Simulation summary

Crystal & Space group & Case & lab value & Functional & Remark & Result \\
\hline
HfCoNiSi2 & F222 & F222 order & - & PBEsol & doubtful: it includes the strain energy of another functional's geometry & E_form -0.78 eV atom⁻¹ \\
orthorhombic SrZrSi2 & No. 38 & -0.5% (001) biaxial strain & - & PBEsol & - & V/N 21.8 A^3/atom \\
trigonal Si8Ge3C3Sn2 & No. 156 & uniaxial strain ∥ [0001]: -1% & - & PBE & - & length of lattice vector a 3.731 Å; c lattice constant 24.88 Å; ρ_calc 3.964 g cm⁻³; average nearest-neighbor distance 2.198 Å; shortest C nearest-neighbour distance 1.884 Å; longest C bond length in the first coordination shell 2.215 Å \\
orthorhombic Mo2RhPt & No. 25 & -1.6% (100) biaxial strain & - & r2SCAN & - & near-Fermi-level density of states (DOS, window half-width ≈ 0.2 eV) 0.777 states/eV per atom \\
trigonal In4GaAlN6 & No. 156 & - & - & PBEsol & - & length of lattice vector a 3.401 Å; c lattice constant 16.70 Å; ρ_calc 6.353 g cm⁻³; average nearest-neighbor distance 2.031 Å \\
FeSi-type RuSi & - & +2% (001) biaxial strain & - & PBEsol & - & energy relative to the unstrained structure 9.528 meV atom⁻¹; average in-plane stress (tensile positive) 5.928 GPa \\
Hg2SSe & P3m1 & - & - & PBEsol & - & bulk modulus B_0 55 GPa \\
tetragonal Na3VO4 & No. 121 & - & Na3VO4 (phase not stated): formation enthalpy = -1757.9 kJ/mol (298 K) & r2SCAN & - & E_form -2.32 eV atom⁻¹ \\